Calculated properties

r2SCAN+U+rVV10 run on V6O5F19 (space group Cm, no. 8) finished: electrons per atom (filled shells, V 3d) = 2.7, band centre from the valence band top (filled shells, V 3d) = -4.67 eV, electrons per atom (filled shells, O 2p) = 4.5, band centre from the valence band top (filled shells, O 2p) = -3.38 eV, electrons per atom (filled shells, F 2p) = 5.4, band centre from the valence band top (filled shells, F 2p) = -3.73 eV
r2SCAN+rVV10 run on BaAg2SiTe2S2 (space group C2, no. 5) finished: hole mass (at 12° from the normal to the ab plane) = 0.28 m_e, hole mass (at 12° from a) = 0.69 m_e, hole mass (along b) = 0.80 m_e
DFT-r2SCAN run on Ba2Ru2Ge2N (space group C2/m) finished: plasma frequency = 3.10 eV, rms Fermi velocity = 4.72 ×10⁵ m/s, resistivity times mean free path = 25.7 ×10⁻¹⁶ Ω m², lowest plasma frequency = 1.84 eV, highest plasma frequency = 4.15 eV, resistivity times mean free path along best axis = 14.6 ×10⁻¹⁶ Ω m²
r2SCAN+rVV10 run on TlF5 (space group Cm, no. 8) finished: electron mass within layers = 0.69 m_e, electron density of states mass = 2.2 m_e, effective density of conduction states at 300 K = 8.1e+19 per cm³, distance to the next conduction band = 1.30 eV, hole mass = 12 m_e, hole mass within layers = 8.9 m_e
DFT-r2SCAN run on Co3AuSi6 (space group R-3m, no. 166) finished: mean interband ε2 from 800 to 2500 nm = 21
r2SCAN+rVV10 shifted to the HSE06 gap run on Cs2TiSeS2 (space group Cmcm) finished: refractive index at long wavelengths = 2.27, electronic permittivity = 5.17, refractive index at 589 nm = 2.65, birefringence at long wavelengths = 0.260, birefringence at 589 nm = 0.846, onset of direct absorption at 1 per μm = 2.18 eV
DFT-r2SCAN run on Ba2LaNbO6 (space group R-3, no. 148) finished: field gradient Vzz (O) = -1.44 ×10²¹ V/m², field gradient's asymmetry (O) = 0.73, quadrupole coupling size (O) = 0.889 MHz, highest NQR line (O) = 0.246 MHz
DFT-r2SCAN run on BiMgO2F (space group P4mm, no. 99) finished: electron mass (in the ab plane) = 0.34 m_e, electron mass (along c) = 0.52 m_e
DFT-HSE06 run on LiCuGa2Te4 (space group I-4, no. 82) finished: calculated least direct gap = 1.84 eV, calculated band gap with spin-orbit coupling = 1.56 eV, calculated least direct gap with spin-orbit coupling = 1.59 eV
DFT-r2SCAN run on Hf4Ir3Cu (space group I4/mmm, no. 139) finished: interband ε2 (3 eV) = 8.2, interband ε2 (5 eV) = 15
DFT-r2SCAN run on SrRhAl3 (space group P4/nmm) finished: plasma frequency = 3.14 eV, rms Fermi velocity = 4.21 ×10⁵ m/s, resistivity times mean free path = 25.0 ×10⁻¹⁶ Ω m², lowest plasma frequency = 2.31 eV, highest plasma frequency = 3.48 eV, resistivity times mean free path along best axis = 21.6 ×10⁻¹⁶ Ω m²
DFT-r2SCAN run on Nb5MoMn4 (space group P4/mmm, no. 123) finished: field gradient Vzz (Mo) = 3.60 ×10²¹ V/m², field gradient's asymmetry (Mo) = 0.00, quadrupole coupling size (Mo) = 1.92 MHz, highest NQR line (Mo) = 0.575 MHz